In2AlN3 (Cmc21) was studied in r²SCAN+rVV10, where its formation enthalpy equals -0.65 eV/atom.

Pd7La (P63/mmc) was studied in r²SCAN, where its formation enthalpy equals -0.42 eV/atom.

TaThN3 (R-3c) was studied in r²SCAN, where its formation enthalpy equals -1.68 eV/atom.

Pb5Hg7Ag2Nb2S4 (Pm) was studied in r²SCAN, where its formation enthalpy equals -0.35 eV/atom.

Within r²SCAN+rVV10, CdIn31P31Te (R3m) is found to have a formation enthalpy of -0.34 eV/atom.

Within r²SCAN, Zr4Ge4Sb3As (P4mm) is found to have a formation enthalpy of -0.67 eV/atom.

Bi2Rh (I4/mmm) was studied in r²SCAN+rVV10, where its formation enthalpy equals -0.12 eV/atom.

Within r²SCAN+rVV10, HgAu2O(CO3) (P1) is found to have a formation enthalpy of -0.55 eV/atom.

Hf2ZrW2C5 (R-3m) was studied in r²SCAN, where its formation enthalpy equals -0.69 eV/atom.

FeB-type NiY was studied in r²SCAN, where its formation enthalpy equals -0.37 eV/atom.

Sc5Se5S3 (P21) was studied in r²SCAN+rVV10, where its formation enthalpy equals -1.89 eV/atom.

Tl2Zr3B4 (P-6m2) was studied in r²SCAN, where its formation enthalpy equals -0.70 eV/atom.

Within HSE06, K15Ga7Al8O28NH2F3 (P1) is found to have a formation enthalpy of -2.27 eV/atom.

Within HSE06, In2ZnCu2S5 (Cm) is found to have a formation enthalpy of -0.69 eV/atom.

As measured, Co (β, fcc, Fm-3m) has a formation enthalpy of 0.11 kcal/mol (298 K, relative to hexagonal α-Co). beta-cobalt (spin-restricted) was studied in r²SCAN, where its formation enthalpy equals 0.50 eV/atom.

Al15Mg4Si13N35 (P3m1) was studied in r²SCAN, where its formation enthalpy equals -1.38 eV/atom.